Simulation summary

ScSe (scandium selenide) [Fm-3m, cubic], on the lattice of ScS
functional: DFT-LDA
second-order elastic constant C44: 30.90 GPa

NbSi3C4 [P3m1, trigonal]
functional: PET-OMAD-S (machine-learned potential)
second-order elastic constant C44: 15.89 GPa
Poisson's ratio (Hill): 0.357